Calculated properties

Formula  Case  Theory  Remark  Result
amorphous SiO2 with 4.1 OH/nm²  reaction O-H* + HfCp(OMe)3 → O-Hf(C5H5)(OMe)2* + MeOH (HfCp(OMe)3 = (cyclopentadienyl)trimethoxohafnium), slab cell with a surface area of 1.45 nm²  ωB97M-V//r2SCAN+rVV10  r2SCAN+rVV10 missed its lab check on barriers; one patch of a glass that a learned potential made; the slab has a lower form  activation barrier (from the adsorbed state) 0.37 eV; transition-state energy (relative to the separated reactants) -1.08 eV
gas-phase dissociative ionization e⁻ + SiCpF2 → SiF2⁺ + Cp + 2 e⁻  -  PBE0-D3(BJ)//ωB97X-D3(BJ)  not checked against measurements  thermochemical threshold energy at 0 K 11.78 eV
bare Co(0001) vs. methylated a-SiO2 as a SiOCH model (2.8 nm⁻² Si-CH3, 1.4 nm⁻² OH)  initial uptake of bis(ethylcyclopentadienyl)ruthenium with no inhibitor, under 10 Pa of precursor  transition-state theory on r2SCAN+rVV10 (no better than guessing on published processes)  this method missed its lab check on sticking probabilities; first steps on ideal surfaces, not a film's selectivity; one patch of a glass that a learned potential made; the limits are for a further step that takes 1 s or no time; the slab may have a lower form; this approach missed its lab check on selectivity; uptake on Co(0001) may be too high; uptake on SiOCH may be too high  lower limit of log10 of the uptake rate on Co(0001) over that on SiOCH (150 °C) 18.8; upper limit of log10 of the uptake rate on Co(0001) over that on SiOCH (150 °C) 22.8
the reaction AlH3* + RhCl3* → AlH3Cl* + RhCl2* on Rh(111)  -  harmonic transition-state theory on rev-vdW-DF2  this method missed its lab check on barriers; the barrier may be far too high, as the path may not begin at the reactant's lowest pose  log10 of the forward rate constant in s⁻¹ (200 °C, per site at unit coverages) 7.3; log10 of the forward rate constant in s⁻¹ (300 °C, per site at unit coverages) 8.0; log10 of the forward rate constant in s⁻¹ (400 °C, per site at unit coverages) 8.6; log10 of the backward rate constant in s⁻¹ (300 °C, per site at unit coverages) 0.2
thermal ALD of Mo on Mo(110) from Mo((CH3)3CN)2(N(CH3)2)2, then O3, then H2  doses: 10 Pa for 2 s then 100 Pa for 10 s then 100 Pa for 10 s, with 5 s purges  a mean-field microkinetic model on rev-vdW-DF2 (worse than guessing on published processes)  this model missed its lab check; the model has no sink for the precursor's carbon, so any that stays limits growth; saturation is unsure, as dense layers rebuild the surface; no growth of Mo; that may be false, as this functional puts deposition too far uphill  net Mo growth per cycle (400 °C) 0.070 atoms/nm²
a proton bound to O at the 180° domain wall on (010) in polar orthorhombic (Pca21) Hf0.5Zr0.5O2  with the tetragonal pattern reversed and the polar layers in register, which is locally Pbca, cations ordered in planes that alternate along c, charge +1, defect at (0.25, 0.25, 0.25) of the non-polar parent's cell, 4-fold O site, one defect per 53 Å² of wall, wall moving with oxygen crossing the cation plane  HSE06 on r2SCAN+rVV10 geometries  not checked against measurements  barrier for the same area of wall without the defect 0.849 eV
Ir(CH2CCH2)* dissociation into Ir* and CH2CCH2* on Si-terminated IrSi(011) (b < a < c setting)  -  harmonic transition-state theory on optB88-vdW//rev-vdW-DF2  the same calculation in rev-vdW-DF2 missed its lab check on barriers; DFT didn't follow the whole path  log10 of the forward rate constant in s⁻¹ (200 °C) 1.3; log10 of the forward rate constant in s⁻¹ (300 °C) 3.3; log10 of the forward rate constant in s⁻¹ (400 °C) 4.7; log10 of the backward rate constant in s⁻¹ (300 °C, per site at unit coverages) 8.9
dissociative (e,2e) ionization of gas-phase TaO(OH)3 to OH⁺ and neutral TaO(OH)2  -  r2SCAN-D4//ωB97X-D3(BJ)  not checked against measurements  thermochemical threshold energy at 0 K 18.44 eV